Simulation summary

| formula | space group | system | method | change in cell volume [%] |
|---|---|---|---|---|
| molybdenum dinitride | P6_3/mmc, #194 | external pressure of 7.5 GPa | DFT (r2SCAN) | -2.108 |
| Ga5Al2P3Sb4 | R3m | at 1.5 GPa | DFT (r2SCAN) | -2.204 |
| titanium monofluoride | R-3m, #166 | external pressure of 6 GPa | r²SCAN+D3(BJ) | -6.617 |
| MgZn2O3 | P3m1 | at 10 GPa | DFT (r2SCAN) | -5.930 |